Calculated properties

With HSE06 ΔSCF, we obtain for a Si atom (bonded to 3 Si at 2.34 to 2.36 Å and 1 Ge at 2.37 Å; 4.9 Å from the defect's centre; 7.6 Å into the Si0.75Ge0.25 from the interface) at interstitial H (charge +1; 6.8 Å into the Si0.75Ge0.25 from the interface) in a stack of SiO2/Si0.75Ge0.25(001) system with the in-plane lattice parameter fixed to that of Si (remark: atoms' shifts narrowly missed their lab check; one small model of the interface; the alloy is an ordered stand-in; the frozen core made Si's shifts 12% too large in test molecules) a Si 2p binding energy minus its average over interior sites of the Si0.75Ge0.25 without the defect of 0.26 eV.
With PBEsol ΔSCF on HSE06 geometries, we obtain for a Si atom (bonded to 3 O at 1.62 to 1.63 Å and 1 Si at 2.40 Å; 1.2 Å from the defect's centre; 2.9 Å into the amorphous SiO2 from the interface) at an O vacancy (charge 0; 1.9 Å into the amorphous SiO2 from the interface) in a stack of orthorhombic Hf0.5Zr0.5O2(100) on amorphous SiO2 (remark: atoms' shifts narrowly missed their lab check; one small model of the interface; the alloy is an ordered stand-in; the frozen core made Si's shifts 12% too large in test molecules) a Si 2p core-level shift relative to the same atom in the defect-free structure of -0.47 eV, a contribution of initial-state effects to the silicon 2p XPS shift compared with the same atom without the defect of 0.05 eV and a Si 2p ΔBE, final-state part (with defect minus without, same atom) of -0.52 eV.
Calculations on a Si atom (bonded to 3 O at 1.70 to 1.91 Å; 0.0 Å from the defect's centre; 1.4 Å into the amorphous SiO2 from the interface) at a regular Si atom (as a self-trapping site) (charge -2; 1.4 Å into the amorphous SiO2 from the interface) in a stack of monoclinic HfO2(001)/amorphous SiO2 stack with r²SCAN ΔSCF on HSE06 geometries (remark: atoms' shifts narrowly missed their lab check; one small model of the interface; atoms move off their sites; the frozen core made Si's shifts 12% too large in test molecules) yield a Si 2p core-level shift relative to the same atom in the defect-free structure of -2.00 eV.
Calculations on Mg on Si's site next to a vacancy of C in 4H-SiC [P63mc] (4H polytype, charge 0, on the C site with 4 Si at 1.88 to 1.90 Å and the Si site with 4 C at 1.88 to 1.89 Å, atom: Si with 3 C at 1.85 to 1.86 Å, 2.0 Å from the defect) with PBEsol ΔSCF on r²SCAN geometries (remark: such values missed their lab check; the frozen core may make Si's shifts 10 to 20% too large) yield a Si 2p core-level shift relative to the same site in the perfect crystal of 0.24 eV and a Si 2p binding energy minus its site-averaged value in the defect-free lattice of 0.22 eV.
With PBEsol ΔSCF on HSE06 geometries, we obtain for a Si atom (bonded to 4 O at 1.60 to 1.63 Å; bonded to the added O; 3.1 Å into the amorphous SiO2 from the interface) at a Si dangling bond (backed by three O) with added OH (charge 0; 2.6 Å into the amorphous SiO2 from the interface) in a stack of (001)Si/SiO2 structure (remark: atoms' shifts narrowly missed their lab check; one small model of the interface; the frozen core made Si's shifts 12% too large in test molecules; includes this model's interface dipole) a Si 2p binding energy shift with respect to the average in the interior of defect-free silicon of 3.56 eV, an initial-state component of the Si 2p binding-energy shift, referenced to the average peak position inside the pristine silicon of 1.32 eV and a final-state contribution to the Si 2p core-level shift relative to the mean line inside defect-free Si of 2.24 eV.
Calculations on an added Si atom (bonded to 4 Si at 2.15 to 2.17 Å; 3.7 Å into the 4H-SiC from the interface) at Si on C's site (charge 0; 3.7 Å into the 4H-SiC from the interface) in a stack of SiO2/4H-SiC(11-20) interface with r²SCAN ΔSCF on HSE06 geometries (remark: atoms' shifts narrowly missed their lab check; one small model of the interface; the frozen core made Si's shifts 12% too large in test molecules) yield a Si 2p binding energy shift with respect to the average in the interior of defect-free 4H-SiC of -3.04 eV.
Calculations on a Si atom (bonded to 2 O at 1.62 to 1.64 Å and 2 N at 1.70 to 1.78 Å; bonded to the added O; 3.5 Å into the amorphous Si4O5N2 from the interface) at an N dangling bond (backed by two Si) with O in place of the N (charge 0; 3.6 Å into the amorphous Si4O5N2 from the interface) in a stack of Si4O5N2 on Si(001) with PBEsol ΔSCF on HSE06 geometries (remark: atoms' shifts narrowly missed their lab check; one small model of the interface; the frozen core made Si's shifts 12% too large in test molecules) yield a Si 2p core-level shift relative to the same atom in the defect-free structure of 0.34 eV, a contribution of initial-state effects to the silicon 2p XPS shift compared with the same atom without the defect of 0.27 eV and a Si 2p ΔBE, final-state part (with defect minus without, same atom) of 0.07 eV.
With PBEsol ΔSCF on HSE06 geometries, we obtain for a Si atom (bonded to 1 F at 1.61 Å, 2 Ge at 2.34 to 2.35 Å and 1 Si at 2.42 Å; bonded to the added F; 0.7 Å into the Si0.75Ge0.25 from the Si0.75Ge0.25/SiO2 interface at the channel's lower face) at a Si dangling bond (backed by two Ge and one Si) with added F (charge 0; at the Si0.75Ge0.25/SiO2 interface at the channel's lower face) in a stack of HfO2/SiO2 on Si0.75Ge0.25(001) strained to Si (remark: atoms' shifts narrowly missed their lab check; one small model of the interface; the alloy is an ordered stand-in; the frozen core made Si's shifts 12% too large in test molecules) a Si 2p binding energy minus its average over interior sites of the Si0.75Ge0.25 without the defect of 0.96 eV, an initial-state term of the Si 2p XPS chemical shift, measured from the mean peak position within the Si0.75Ge0.25 layer of the defect-free model of 0.64 eV and a core-hole screening term in the silicon 2p photoemission shift from the mean line inside the Si0.75Ge0.25 before the defect is introduced of 0.32 eV.